DFT results

Task: estimate the LC-ωPBE-D3(BJ)/SMD//B3LYP-D4 with no outer waters and a literature proton hydration energy result for the aqueous acid–base equilibrium [TiF2(OH)2(H2O)2] ⇌ H⁺ + [TiF2(OH)3(H2O)]⁻ (remark: the same calculation in ωB97M-V/SMD missed its lab check; the method's mean absolute error on like measurements is 4.1 log units).
Answer: acid ionization constant (pK_a) at 25 °C 9.2

Task: estimate the ωB97M-V/SMD//B3LYP-D4 with no outer waters and a literature proton hydration energy result for the aqueous equilibrium [Hf(OH)4(H2O)2] ⇌ [Hf(OH)5(H2O)]⁻ + H⁺ (remark: this method missed its lab check; the method's mean absolute error on like measurements is 4.1 log units).
Answer: acid ionization constant (pK_a) at 25 °C 7.5 and ΔrG° at 25 °C 43.1 kJ/mol

Q: What does ωB97M-V/SMD//B3LYP-D4 with 12 explicit outer waters give for the reaction [Ni(C2H7NO)(H2O)4]²⁺ ⇌ [Ni(C2H6NO)(H2O)4]⁺ + H⁺ in aqueous solution (ligand, in any protonation state: ethanolamine) (remark: this method missed its lab check; the method's mean absolute error on like measurements is 1.6 log units; a structure keeps a stray imaginary mode)?
A: The acid ionization constant (pK_a) at 25 °C is 8.0 and the ΔrG° at 25 °C is 45.5 kJ/mol.

Task: estimate the ωB97M-V/C-PCM//B3LYP-D4 with no outer waters and a literature proton hydration energy result for the reaction [Ru(H2PO4)(H2O)5]²⁺ ⇌ [Ru(HPO4)(H2O)5]⁺ + H⁺ in aqueous solution (ligand, in any protonation state: phosphate) (remark: the same calculation in ωB97M-V/SMD missed its lab check).
Answer: acid ionization constant (pK_a) at 25 °C -6.2

Q: What does ωB97M-V/SMD//B3LYP-D4 with 12 explicit outer waters plus a DLPNO-CCSD(T) correction found without them give for the aqueous equilibrium [WOF5]⁻ + H2O ⇌ [WOF5(OH)]²⁻ + H⁺ (remark: the same calculation in ωB97M-V/SMD missed its lab check; the method's mean absolute error on like measurements is 1.9 log units)?
A: The acid ionization constant (pK_a) at 25 °C is 8.7.

Task: estimate the r²SCAN-D4/SMD//B3LYP-D4 with 12 explicit outer waters result for the reaction [Si(C2H4NO2)(OH)4]⁻ + H2O ⇌ [Si(C2H4NO2)(OH)5]²⁻ + H⁺ in aqueous solution (ligand, in any protonation state: glycinate) (remark: the same calculation in ωB97M-V/SMD missed its lab check; the method's mean absolute error on like measurements is 2.6 log units).
Answer: acid ionization constant (pK_a) at 25 °C 11.5

Task: estimate the r²SCAN-D4/SMD//B3LYP-D4 with no outer waters and a literature proton hydration energy result for the aqueous equilibrium [PdCl2(H2O)2] ⇌ [PdCl2(OH)(H2O)]⁻ + H⁺ (remark: the same calculation in ωB97M-V/SMD missed its lab check; the method's mean absolute error on like measurements is 4.0 log units).
Answer: acid ionization constant (pK_a) at 25 °C 5.6

Q: What does r²SCAN-D4/SMD//B3LYP-D4 with 12 explicit outer waters give for the proton dissociation step [Hf(OH)(H2O)7]^3+ <=> [Hf(OH)2(H2O)6]^2+ + H^+ in water (remark: the same calculation in ωB97M-V/SMD missed its lab check; the method's mean absolute error on like measurements is 2.6 log units)?
A: The acid ionization constant (pK_a) at 25 °C is 0.3.

Q: What does r²SCAN-D4/SMD//B3LYP-D4 with 12 explicit outer waters give for the aqueous equilibrium [Fe(NH2OH)(H2O)5]³⁺ ⇌ [Fe(NH2O)(H2O)5]²⁺ + H⁺ (ligand, in any protonation state: hydroxylamine) (remark: the same calculation in ωB97M-V/SMD missed its lab check; the method's mean absolute error on like measurements is 2.6 log units; a ligand is largely a radical, so the oxidation state is only formal)?
A: The acid ionization constant (pK_a) at 25 °C is 7.6.

Q: What does ωB97M-V/C-PCM//B3LYP-D4 with no outer waters and a literature proton hydration energy give for the proton dissociation step [Mn(NH3)(H2O)5]^3+ <=> [Mn(NH3)(OH)(H2O)4]^2+ + H^+ in water (remark: the same calculation in ωB97M-V/SMD missed its lab check)?
A: The acid ionization constant (pK_a) at 25 °C is -16.3.

Task: estimate the ωB97M-V/C-PCM//B3LYP-D4 with no outer waters and a literature proton hydration energy result for the aqueous equilibrium [VO2Cl2]⁻ + H2O ⇌ [VO2Cl2(OH)]²⁻ + H⁺ (remark: the same calculation in ωB97M-V/SMD missed its lab check).
Answer: acid ionization constant (pK_a) at 25 °C 10.0

Task: estimate the r²SCAN-D4/SMD//B3LYP-D4 with no outer waters and a literature proton hydration energy result for the aqueous equilibrium [Co(H2PO4)(H2O)5]⁺ ⇌ [Co(HPO4)(H2O)5] + H⁺ (ligand, in any protonation state: phosphate) (remark: the same calculation in ωB97M-V/SMD missed its lab check; the method's mean absolute error on like measurements is 4.0 log units; a structure keeps a stray imaginary mode).
Answer: acid ionization constant (pK_a) at 25 °C 3.8

Q: What does ωB97M-V/SMD//B3LYP-D4 with no outer waters and a literature proton hydration energy give for the solution-phase equilibrium [AsO(OH)2]⁻ ⇄ [AsO2(OH)]²⁻ + H⁺ (solvent: water) (remark: this method missed its lab check; the method's mean absolute error on like measurements is 4.1 log units)?
A: The acid ionization constant (pK_a) at 25 °C is 22.3 and the ΔrG° at 25 °C is 127.3 kJ/mol.

Q: What does ωB97M-V/C-PCM//B3LYP-D4 with no outer waters and a literature proton hydration energy give for the reaction [Ir(OH)2(H2O)4]²⁺ ⇌ [Ir(OH)3(H2O)3]⁺ + H⁺ in aqueous solution (remark: the same calculation in ωB97M-V/SMD missed its lab check)?
A: The acid ionization constant (pK_a) at 25 °C is -9.1.

Task: estimate the ωB97M-V/SMD//B3LYP-D4 with 12 explicit outer waters result for the aqueous acid–base equilibrium [Zr(HPO4)(OH)2(H2O)3] ⇌ H⁺ + [Zr(HPO4)(OH)3(H2O)2]⁻ (ligand, in any protonation state: phosphate) (remark: this method missed its lab check; the method's mean absolute error on like measurements is 1.6 log units).
Answer: acid ionization constant (pK_a) at 25 °C 5.0 and ΔrG° at 25 °C 28.8 kJ/mol

Q: What does PBE0-D3(BJ)/SMD//B3LYP-D4 with 12 explicit outer waters give for the aqueous equilibrium [Co(NH3)(H2O)5]³⁺ ⇌ [Co(NH3)(OH)(H2O)4]²⁺ + H⁺ (remark: the same calculation in ωB97M-V/SMD missed its lab check; the method's mean absolute error on like measurements is 2.2 log units)?
A: The acid ionization constant (pK_a) at 25 °C is 2.3.